DFT results

Compound & Space group & Case & Method & Remark & Highest optical phonon frequency at Γ [cm⁻¹] \\
\hline
Co$_{2}$P & Fm$\bar{3}$m, cubic & (001) in-plane biaxial strain of +1.5% & DFT (LDA) & without LO-TO splitting & 427 \\
N$_{3}$NbTa$_{2}$ & P$\bar{6}$, hexagonal & - & MACE-MPA-0 (machine-learned potential) & without LO-TO splitting & 547 \\
HfPtTaZn & P4mm, tetragonal & - & PET-MAD-S 1.6 (machine-learned potential) & without LO-TO splitting & 185 \\
orthorhombic ordered HgS0.25Se0.25Te0.5 & Pmm2 & - & PET-MAD-S 1.6 (machine-learned potential) & without LO-TO splitting & 160 \\